First-principles data

The (100) surface of CaAg2ZrF8 (I-4) (ending in F over F and 2 F) was studied in r2SCAN meta-GGA, where its Δz of surface F (positive away from the slab center) equals -0.31 angstrom.
A (10-10) slab of hexagonal Al₇C₃N₃ (No. 186) (top layer Al₄CN₂, then Al₆C₄N₂) was studied in r2SCAN meta-GGA, where its Δz of surface C (positive away from the slab center) equals 0.11 angstrom.
A (10-11) slab of trigonal MgBe₂N₂ (No. 164) (top layer Be, then N) was studied in r2SCAN meta-GGA, where its Δz of surface Be (positive away from the slab center) equals -0.22 angstrom.
A (100) slab of tetragonal Mg₃Au₂Sn (No. 123) (top layer a half layer of Au₂Sn, then 3 Mg) was studied in r2SCAN meta-GGA, where its Δz of surface Sn (positive away from the slab center) equals -0.34 angstrom and its Δz of surface Au (positive away from the slab center) equals -0.13 angstrom.